DFT results

| formula | case | theory | remark | harmonic freq. (intensity-weighted avg.) [1/cm] | anharmonicity-corrected wavenumber (Morse model) [1/cm] | harmonic vibrational frequency upon H-to-D isotopic substitution [1/cm] |
|---|---|---|---|---|---|---|
| otherwise H-passivated Si(001)-(2×1) surface | band of the antisymmetric C-H stretch of CH3 bonded to Si (2 modes per cell) at the reacting site after the step SiH3CH3(g) → SiH2CH3* + H* (at the two atoms of one dimer (bare Ge and bare Ge)), lateral cell size 2.4 nm² | r²SCAN+rVV10 | the product may have lower forms | 3108 | 2981 | 2300 |